Simulation summary

At the HISS level, the (010) La₂N₄W surface (space group Fddd) (10.6-Å-thick slab) shows an E_vac − E_VBM of 5.1 eV.

According to TM, the (100) O₆ScTaZr surface (space group P4₂nm) (4.8-Å-thick slab) has an E_vac − E_VBM of 7.7 eV.

According to r2SCAN, the (101) F₄O₂Rb₂Te surface (space group I4/m) (15.3-Å-thick slab) has an E_vac − E_VBM of 6.7 eV.

According to r²SCAN+rVV10, the (100) surface of BiInO3 (space group Pna21) (11.9 Å film) has an E_vac − E_VBM of 6.2 eV.

At the HISS level, the (010) Br₃CsK₂ surface (space group Immm) (3.4-Å-thick slab) shows an E_vac − E_VBM of 6.9 eV.

At the HSE06 level, the (010) Hg₄MgTe₅ surface (space group R3m) (4.6-Å-thick slab) shows an E_vac − E_VBM of 5.6 eV.

According to rev-vdW-DF2, the (112̄0) Li₂Na₂P₂Sr surface (space group R3̄m) (4.4-Å-thick slab) has an E_vac − E_VBM of 3.1 eV.

According to PBEsol+D3(BJ), a sheet of GeS₂Se₂Sn (space group Cm) (1 layer thick) (remark: doubtful) has an E_vac − E_VBM of 5.9 eV.

According to rVV10, a sheet of RhPCl2 (space group P3m1) (2 layers) (remark: doubtful) has an E_vac − E_VBM of 7.2 eV.

At the HSE12 level, S(O) in a sheet of AtLaO (1/8 substitution) shows an E_vac − E_VBM of 6.7 eV.

At the HSE06 level, the (110) Ag₂BiSbSe₄ surface (space group Imma) (11.4-Å-thick slab) shows an E_vac − E_VBM of 4.9 eV.

According to TM, a sheet of CoI3 (space group R-3) (3 layers) has an E_vac − E_VBM of 5.5 eV.

According to LDA, the (11-20) surface of Hg4ZnSe2Te3 (space group R3m) (6.6 Å film) has an E_vac − E_VBM of 5.3 eV.

According to HSE06, the (100) Cd₅Se₂Te₃ surface (space group Imm2) (9.0-Å-thick slab) has an E_vac − E_VBM of 6.0 eV.

According to HSE06, the (100) AgIn₂NaTe₄ surface (space group I4̄2m) (6.4-Å-thick slab) has an E_vac − E_VBM of 5.5 eV.

According to HSE12, a (110) film of Cd₂Se₃Zn (film thickness ca. 8 Å, Miller–Bravais indices {21-30} in the hexagonal parent, Te substitution at the outermost Se positions) has an E_vac − E_VBM of 6.4 eV.

According to HSE06+D3, a sheet of Sn2SSe3 (space group R-3m) (2 layers) has an E_vac − E_VBM of 6.7 eV.

According to PBEsol+D3, the (112̄0) CdPbS₃Sn surface (space group P3m1) (6.0-Å-thick slab) has an E_vac − E_VBM of 4.8 eV.

According to PBEsol, the (11-20) surface of CdInPSe (space group R3m) (8.4 Å film) has an E_vac − E_VBM of 5.5 eV.

According to HSE06, the (010) Ag₂CdSSe₃Si surface (space group Cm) (12.2-Å-thick slab) has an E_vac − E_VBM of 6.3 eV.

According to LDA, a sheet of In₂S₃ (space group Pbam) (number of layers: 2) has an E_vac − E_VBM of 6.4 eV.

At the r2SCAN level, a sheet of MnC2O6 (space group R-3) (1 layer) shows an E_vac − E_VBM of 8.1 eV.

According to HSE06+D3, a sheet of TiS2I2 (space group P-1) (1 layer) has an E_vac − E_VBM of 6.4 eV.

According to r2SCAN, the (001) surface of CsZnI3 (space group C2/m) (12.3 Å film) has an E_vac − E_VBM of 6.0 eV.

According to vdW-DF2, the (110) AuSbTe surface (space group C2/c) (12.6-Å-thick slab) has an E_vac − E_VBM of 5.0 eV.

According to r²SCAN+D4, the (001) F₅Rb₂Sb surface (space group Cmcm) (6.8-Å-thick slab) has an E_vac − E_VBM of 6.1 eV.

At the PBEsol level, the (100) Br₂LiRb surface (space group Immm) (8.5-Å-thick slab) shows an E_vac − E_VBM of 6.0 eV.

At the HSE06 level, the (112̄0) Al₃In₂P₄Sb surface (space group R3m) (4.1-Å-thick slab) shows an E_vac − E_VBM of 6.0 eV.

According to LDA+SOC, a sheet of SbSe₂ (space group C2/m) (number of layers: 2) has an E_vac − E_VBM of 5.1 eV.

According to r2SCAN, the (110) Br₂Fr₅I₃ surface (space group C2/m) (10.1-Å-thick slab) has an E_vac − E_VBM of 5.3 eV.

According to HSE06, a sheet of Hf₂PtS₃Se₃ has an E_vac − E_VBM of 6.3 eV.

According to LDA, Pb substituting for Sb (site 2 of 2) in a sheet of InSbSe (1 in 12) (remark: doubtful) has an E_vac − E_VBM of 5.1 eV.